compound & space group & case & method & result \\
\hline
CrF$_{3}$ & R$\bar{3}$c, no. 167 & neutral chromium vacancy, Cr-rich limit & r²SCAN+U & ΔM$_{tot}$ 0.0 Bohr magnetons \\
SrCuTeF & P4/nmm, no. 129 & iodine substitutional on tellurium & r²SCAN with HSE06 band edges & photoluminescence linewidth at room temperature for recombination of a valence-band hole with the defect in charge state -1 0.36 eV \\